* the gas-phase oxidative addition RuH2(PF3)3 + NH3 → RuH3(NH2)(PF3)3: ωB97X-D3(BJ) (remark: a species has a lower, rearranged form; a species is a high-lying triplet, not what would really form) internuclear distance R(N-H) of the ruptured bond in the reaction product 2.85 Å, N-H Mayer BO (cleaved bond, product) 0.00, new Ru–N bond length in the product 2.84 Å, Mayer bond index for the Ru-N bond formed in the product 0.12, new Ru–H bond length in the product 1.67 Å, Mayer bond index for the Ru-H bond formed in the product 0.77
* the transition state of the gas-phase oxidative addition Mo(CH2CHCHCH2)2 + NH3 → MoH(CH2CHCHCH2)2(NH2), triplet path: ωB97X-D3(BJ) interatomic distance R(N-H) of the cleaving bond 1.62 Å, Mayer bond index of the breaking N···H bond 0.31, interatomic distance R(Mo-N) of the incipient bond 2.12 Å, Mayer bond order (MBO) of the Mo–N bond being formed 0.55, interatomic distance R(Mo-H) of the incipient bond 1.75 Å, Mayer bond order (MBO) of the Mo–H bond being formed 0.56